Calculated properties

We ran LAK on r2SCAN geometries on an O atom (bonded to 1 In, 1 Ga and 1 Zn; to 2 In, 1 Ga and 1 Zn without the defect; 2.91 Å from the defect) at an O vacancy holding two H (charge 0; as two H on metals; the missing O was bonded to 1 In, 1 Ga and 1 Zn; nearest metals Zn at 2.1 Å, In at 2.1 Å, Zn at 2.7 Å, Ga at 3.0 Å and Ga at 3.1 Å) in amorphous InGaZnO₄ generated with a cooling rate of 3 K/ps (remark: such values missed their lab check; a learned potential made the glass) and found that its ¹⁷O C_Q is 5.22 MHz.